Computed values

Q: What does r²SCAN give for Mn3NiZr2 (P63/mmc, no. 194)?
A: The magnetic moment is 1.3 μB/atom.

Task: estimate the r²SCAN+rVV10 result for BCaMgNi3 (P6/mmm, no. 191).
Answer: magnetic moment 0.0 μB/atom

Q: What does r²SCAN+rVV10 give for CuNaSe (P4/nmm, no. 129)?
A: The magnetic moment is 0.0 μB/atom.

Q: What does r²SCAN give for Ag4Ga4Hf3 (Immm, no. 71)?
A: The magnetic moment is 0.0 μB/atom.

Task: estimate the r²SCAN result for AlTa7 (Pm-3, no. 200).
Answer: magnetic moment 0.0 μB/atom

Q: What does r²SCAN+rVV10 give for ScTaC2 (R-3m)?
A: The magnetic moment is 0.0 μB/atom.

Task: estimate the HSE result for Ga7La8MoO24 (P-1, no. 2).
Answer: magnetic moment 0.1 μB/atom

Q: What does r²SCAN give for Ag4In4O32Se7W (Cm, no. 8)?
A: The magnetic moment is 0.0 μB/atom.

Q: What does r²SCAN give for Ag3Cu5 (P4/mmm, no. 123)?
A: The magnetic moment is 0.0 μB/atom.

Task: estimate the HSEsol result for Mg15PbS8Te8 (C2, no. 5).
Answer: magnetic moment 0.0 μB/atom

Task: estimate the r²SCAN result for Ca7Cu16MnS16 (P-3m1, no. 164).
Answer: magnetic moment 0.0 μB/atom

Task: estimate the r²SCAN result for Cu2HgSeSiTe3 (Cm, no. 8).
Answer: magnetic moment 0.0 μB/atom